DFT results

crystal  method  remark  thermochemical threshold energy at 0 K [eV]
gas-phase DI process e⁻ + Ru(CO)3(OH2) → 2e⁻ + Ru(CO)3⁺ + H2O  ωB97M-V//ωB97X-D3(BJ)  not checked against measurements; far from the other functionals  8.07
the gas-phase dissociative ionization e⁻ + GeMe3(NEtMe) → GeMe3⁺ + NEtMe + 2 e⁻  ωB97M-V//ωB97X-D3(BJ)  not checked against measurements  9.43
gas-phase dissociative ionization e⁻ + TiMeCl3 → TiCl3 + CH3⁺ + 2 e⁻  r2SCAN-D4//ωB97X-D3(BJ)  not checked against measurements  12.45
the gas-phase ion-pair formation e⁻ + RhCl(NH2) → Rh(NH2)⁺ + Cl⁻ + e⁻  ωB97M-V//ωB97X-D3(BJ)  not checked against measurements; a ground state's spin is unsure  7.30